* (0001) face of beta-Si3N4 carrying 6.0 NH2 sites and 6.0 NH sites per nm², band of the antisymmetric N-H stretch of NH2 bonded to Hf and Si (mixed with the N-H stretch of weakly hydrogen-bonded NH bonded to two Si; one mode per cell) at the reacting site after the step N-H* + Hf(NEtMe)4 → N-Hf(NEtMe)3* + HNEtMe, 1.5 nm² cell: r²SCAN+rVV10 (remark: such values missed their lab check in r2SCAN+rVV10; the product may have lower forms; rough for a hydrogen-bonded group) Morse-corrected vibrational frequency 3367 1/cm
* amorphous SiO2 with 4.1 OH per nm², band of the O-H stretch of weakly hydrogen-bonded OH bonded to Si (one mode per cell) at the reacting site after the step O-H* + SiCl4 → O-SiCl3* + HCl, 1.5 nm² cell: r²SCAN+rVV10 (remark: such values missed their lab check in r2SCAN+rVV10; one small patch, and a learned potential made the glass; the product may have lower forms; rough for a hydrogen-bonded group) Morse-corrected vibrational frequency 3506 1/cm